HISS predicts that AlZn$_3$ (R$\bar{3}$m) (remark: doubtful: the k-mesh, or the interpolation on it, may be too coarse) has a min. optical phonon freq. at Γ (imag. as negative) of 88.46 1/cm.
mBEEF gives Nb$_5$Mo$_3$ (P4/mmm) a DOS near E$_F$ (about ±0.2 eV) of 0.711 states/eV per atom.
B3LYP+SOC predicts that ordered Mg$_{0.5}$Hg$_{0.5}$Te$_{0.25}$Se$_{0.75}$ (Fmm2) has a computed bandgap of 1.38 eV.
HSE06 predicts that CaMgAsO4F (C2/c) (at 12 GPa) has a computed lowest direct bandgap of 6.898 eV.